Computed values

Formula & System & Method & Remark & Work-function-corrected O 1s binding energy shift vs. O with 2 bonded H neighbours in H$_2$O vapour (Φ of the adsorbate-free surface added) [eV] \\
\hline
clean Ru(0001) surface & O atom (bonded to C, and to Ru of the surface) of intact adsorbed Ru(acac)3, coverage = 0.63/nm2 & RPBE ΔSCF on r2SCAN+rVV10 geometries & not checked against measurements; partly dissociated, with a bond stretched by over 18% & -4.44 \\